DFT results

ωB97X-D3(BJ) gives the reactant complex (RC) for C6H5NH2 + SiCl(OSiH3)3 → HCl + Si(OSiH3)3(NHC6H5) in the gas phase (singlet; second reactant: a molecular model of a chloride; surface modeled: silica) a Si-N distance (bond that the reaction forms) of 3.46 Å and a Si-N Mayer bond order (bond that the reaction forms) of 0.00.
LAK on r2SCAN geometries gives an O atom (bonded to 1 In, 1 Ga and 2 Zn; 2.84 Å from the defect) at an O vacancy holding two H (charge 0; as two H on metals; the missing O was bonded to 1 In, 1 Ga and 2 Zn; nearest metals Ga at 1.9 Å, Zn at 2.1 Å, Zn at 3.1 Å, In at 3.3 Å and In at 3.4 Å) in a-InGaZnO4 obtained at a quenching rate of 270 K ps⁻¹ (remark: such values missed their lab check; a learned potential made the glass; includes a lasting rearrangement of the glass) a quadrupole coupling C_Q of ¹⁷O of 2.75 MHz.
transition-state theory on rev-vdW-DF2//r2SCAN+rVV10 gives MoO2Cl2 adsorbed on a full inhibitor layer of trimethoxy(phenyl)silane (bound by SiPh(OMe)3 → SiC9H13O3* + ½ H2; 1.3 per nm²), less one molecule per cell, on bare (110) face of molybdenum (surface cell area 1.54 nm²) (remark: not checked against measurements; with estimated vibrations) a Arrhenius activation energy of molecular desorption (400 °C) of 4.83 eV, a log10 of the rate constant of molecular desorption in s⁻¹ (250 °C) of -28.4, a log10 of the rate constant of molecular desorption in s⁻¹ (400 °C) of -18.0 and a log10 of the rate constant of molecular desorption in s⁻¹ (550 °C) of -11.4.
transition-state theory on rev-vdW-DF2//r2SCAN+rVV10 predicts that the reaction Mo(C6H6)2 → Mo(C6H6)* + C6H6 on amorphous HfO2 with 6.7 OH/nm² (1.19 nm² supercell, gas pressure 10 Pa) (remark: this method missed its lab check on sticking probabilities; a lower path may exist; one patch of a glass that a learned potential made; the saddle covers only part of the step; the saddle may be that of another motion) has a Arrhenius activation energy of the reaction from the adsorbed state (250 °C) of 1.58 eV, a log10 of the rate constant of the reaction from the adsorbed state in s⁻¹ (250 °C) of -2.5 and a log10 of the reverse rate constant in s⁻¹ (250 °C) of 10.6.
r2SCAN+rVV10//rev-vdW-DF2 predicts that the reaction CH3C(O)CHC(CH2)O* + O* → CH2C(O)CHC(CH2)O* + OH* on the Co(0001) surface (remark: not checked against measurements) has a reaction energy (each species adsorbed separately) of -0.16 eV.
ωB97M-V//ωB97X-D3(BJ) gives gaseous FeO2 (name: iron dioxide) (remark: a ground state's spin is unsure; spin-contaminated) a O 2p share of the orbital emptied by vertical ionization of 88 %, a Fe 3d share of the orbital emptied by vertical ionization of 10 % and a root-mean-square radius of the orbital emptied by vertical ionization of 1.1 Å.
RPBE gives the fcc Ir(111) / 1 atomic plane of rock-salt TiN(001) / fcc Ir(111) junction (listed from the bottom up, matched at 16:11:16 surface cells, strained by up to 2.4%, each crystal's close-packed rows turned from the last one's by 4° then 4°, the two leads aligned) (remark: the same calculation in r2SCAN missed its lab check; an idealized interface) a work of adhesion (between the TiN and the upper Ir) of 1.62 J/m².
r2SCAN+rVV10 predicts that the reaction O-H* + Si(nBu)(OH)3 → O-Si(nBu)(OH)2* + H2O (Si(nBu)(OH)3 = butyltrihydroxysilane) on methylated amorphous SiO2 with 2.8 Si-CH3/nm² and 1.4 OH/nm² (model of SiOCH) (surface cell area 1.45 nm²) (remark: not checked against measurements; one patch of a glass that a learned potential made; the slab may have a lower form) has a reaction energy (from the separated reactants to the adsorbed products) of -0.75 eV, a reaction energy (from the separated reactants to the separated products) of -0.48 eV, a reaction energy (from the separated reactants to the separated products, with the surface annealed) of -0.63 eV and a desorption energy of the gaseous product of 0.28 eV.
DFT-r2SCAN predicts that an O atom (bonded to 1 Ga and 2 Zn; 2.96 Å from the defect) at interstitial H (charge +1; as a hydroxyl; nearest metals Zn at 2.4 Å, Zn at 2.5 Å, Zn at 2.7 Å, Ga at 2.9 Å and In at 2.9 Å) in non-crystalline In–Ga–Zn oxide with [In]:[Ga]:[Zn] = 1:3:6 (remark: such values missed their lab check; a learned potential made the glass) has a quadrupole coupling C_Q of ¹⁷O of 4.87 MHz and a field-gradient asymmetry η of 0.68.
rev-vdW-DF2 predicts that cyclopentadienyl dissociation to cyclo[CCHCHCHCH] + H on IrAl(110) (Al/Ir-terminated, all species adsorbed) (remark: not checked against measurements) has a reaction energy (each species adsorbed separately) of 0.39 eV.
HSE06 + one-dimensional multiphonon theory predicts that the point defect P_Al in α-Al2O3 in R-3c (net spin moment: 1 μB for charge -1, 0 μB for charge -2) (remark: such values missed their lab check badly, and real capture can be far faster) has a direct multiphonon capture cross-section at 300 K (electron capture at charge -1) of 3.9e-18 cm², a direct multiphonon capture cross-section at 150 K (electron capture at charge -1) of 1e-18 cm², a direct multiphonon capture cross-section at 450 K (electron capture at charge -1) of 7e-18 cm², a direct multiphonon capture coefficient at 300 K (electron capture at charge -1) of 7.3e-11 cm³/s and an activation energy of the capture cross-section near 300 K (electron capture at charge -1) of 0.04 eV.
DFT-r2SCAN predicts that Sn at the (11-21)[1-100] symmetric tilt grain boundary in hcp Ru (substituting for Ru 3.2 Å from the boundary plane, one solute atom per 0.84 nm²) (remark: this method missed its lab check) has a segregation energy from a substitutional site in bulk Ru (negative if bound) of -0.04 eV.
r2SCAN+rVV10 gives Ga-for-Zn substitution at the (11-20) 180° domain wall of wurtzite-structure ZnO (defect in the +1 charge state, armchair inversion domain wall, 1 defect/116 Å² of wall) a shortest bond of Ga (at its best place at the wall) of 1.85 Å, a Bader charge of Ga (at its best place at the wall) of 1.91 e, a shortest bond of Ga (in its preferred domain) of 1.86 Å and a Bader charge of Ga (in its preferred domain) of 1.91 e.
PBE0-D3(BJ)//ωB97X-D3(BJ) gives gaseous InCl(NMe2)2 (name: chlorobis(dimethylamido)indium) (remark: not checked against measurements) a vertical ionization energy of 7.51 eV, an adiabatic ionization energy of 7.39 eV, an adiabatic electron affinity of 1.29 eV and an anion vertical detachment energy of 2.24 eV.
transition-state theory on r2SCAN+rVV10 predicts that the reaction O-H* + AlMe3 → O-AlMe2* + CH4 (AlMe3 = trimethylaluminium) on OH-covered Cu2O(100) (5.6 bridging OH per nm²), a model for native Cu oxide (1.43 nm² supercell, gas pressure 10 Pa) (remark: not checked against measurements) has a Arrhenius activation energy of desorption of the gaseous product (250 °C) of 0.19 eV, a log10 of the prefactor of desorption of the gaseous product in s⁻¹ (250 °C) of 12.9 and a log10 of the rate constant of desorption of the gaseous product in s⁻¹ (250 °C) of 11.1.
DFT-r2SCAN gives the Σ87 (11 -7 2)[11-2] symmetric tilt grain boundary in bcc W (remark: this method missed its lab check) a grain boundary energy of 2.888 J/m² and an excess volume per area of 0.36 Å.